Calculated properties

PrCd3P3 (P63/mmc), Vac_Cd^0 by r²SCAN (remark: 4f moments left out) -> net moment change per monovacancy (ΔM_vac) 0.00 Bohr magnetons
rock-salt manganese sulfide, Vac_Mn^0 by r2SCAN+U+rVV10 -> net moment change per monovacancy (ΔM_vac) 3.04 Bohr magnetons
GdTiO3 (Pnma), Vac_O^0 by r2SCAN+U -> net moment change per monovacancy (ΔM_vac) 0.00 Bohr magnetons
lithium orthogermanate (Cmcm), Vac_O^0 by HSE06 -> net moment change per monovacancy (ΔM_vac) 0.00 Bohr magnetons
GaRuO4 (P21/c), Vac_O^0 by r²SCAN -> net moment change per monovacancy (ΔM_vac) 1.24 Bohr magnetons
HfTeSe (P21/m), neutral Se vacancy by r2SCAN+rVV10 -> net moment change per monovacancy (ΔM_vac) 0.00 Bohr magnetons
Y2CdS4 thiospinel, Vac_S^0 by r²SCAN -> net moment change per monovacancy (ΔM_vac) 0.00 Bohr magnetons
Sr6Ru3O14 (P3), Vac_O^0 by r²SCAN -> net moment change per monovacancy (ΔM_vac) 0.00 Bohr magnetons
CdZn2S3 (Cmc21), Vac_Cd^0 by r2SCAN+rVV10 -> net moment change per monovacancy (ΔM_vac) 0.00 Bohr magnetons
In3GaO6 (Ia-3), Vac_Ga^0 by r²SCAN -> net moment change per monovacancy (ΔM_vac) 1 Bohr magnetons
Sc4TiN5 (I4/mmm), Vac_N^0 by r²SCAN -> net moment change per monovacancy (ΔM_vac) 0.00 Bohr magnetons
MgHf3N (Cmcm), Vac_N^0 by r²SCAN -> net moment change per monovacancy (ΔM_vac) 0.00 Bohr magnetons
AgHgS (C2/m), neutral S vacancy by r2SCAN+rVV10 -> net moment change per monovacancy (ΔM_vac) 0.00 Bohr magnetons
Rb6Si2O7 (P21/c), neutral O vacancy by r²SCAN -> net moment change per monovacancy (ΔM_vac) 0.00 Bohr magnetons
CdZn2Te3 (Cc), Vac_Te^0 by r2SCAN+rVV10 -> net moment change per monovacancy (ΔM_vac) 0.00 Bohr magnetons
GeSiO4 (I-4), neutral O vacancy by HSE06 -> net moment change per monovacancy (ΔM_vac) 0.00 Bohr magnetons
Mg4Ag3Sn (R-3m), Vac_Mg^0 by r²SCAN -> net moment change per monovacancy (ΔM_vac) 0.00 Bohr magnetons
YRuO3 (Pnma), Vac_O^0 by r²SCAN -> net moment change per monovacancy (ΔM_vac) 0.00 Bohr magnetons
Ti5ON4 (Immm), neutral N vacancy by r²SCAN -> net moment change per monovacancy (ΔM_vac) 0.00 Bohr magnetons
Cu2ScTe3 (C2/m), Vac_Te^0 by r2SCAN+rVV10 -> net moment change per monovacancy (ΔM_vac) 0.00 Bohr magnetons
CaNiRuGe2 (I-4m2), Vac_Ru^0 by r²SCAN -> net moment change per monovacancy (ΔM_vac) 0.00 Bohr magnetons
6H-strontium manganite, Vac_O^0 by r2SCAN+U -> net moment change per monovacancy (ΔM_vac) 0.00 Bohr magnetons
vanadium aluminum carbide MAX phase, Va_C^0 by r²SCAN -> net moment change per monovacancy (ΔM_vac) 0.00 Bohr magnetons
Ag6GeO4(SO4) (I41/amd), Vac_Ag^0 by r²SCAN -> net moment change per monovacancy (ΔM_vac) 0.00 Bohr magnetons
Ca3PbTi4O12 (Pm), neutral O vacancy by r²SCAN -> net moment change per monovacancy (ΔM_vac) 0.00 Bohr magnetons
CaLaPd2In4 (Amm2), neutral La vacancy by r²SCAN -> net moment change per monovacancy (ΔM_vac) 0.00 Bohr magnetons
AgCdAlTe3 (Cm), Vac_Ag^0 by r2SCAN+rVV10 -> net moment change per monovacancy (ΔM_vac) 0.00 Bohr magnetons
Ag2CdSiTe4 (I-42m), Vac_Te^0 by r2SCAN+rVV10 -> net moment change per monovacancy (ΔM_vac) 0.00 Bohr magnetons
K2In7Bi (P-4m2), Vac_In^0 by r2SCAN+rVV10 -> net moment change per monovacancy (ΔM_vac) 0.00 Bohr magnetons
Rb2AgVSe4 (Fddd), neutral Ag vacancy by r2SCAN+rVV10 -> net moment change per monovacancy (ΔM_vac) 0.00 Bohr magnetons
hafnium trisulfide (P21/m), Vac_S^0 by r2SCAN+rVV10 -> net moment change per monovacancy (ΔM_vac) 0.00 Bohr magnetons
CuCd2GaSe4 (I-42m), Vac_Cu^0 by r²SCAN -> net moment change per monovacancy (ΔM_vac) 0.00 Bohr magnetons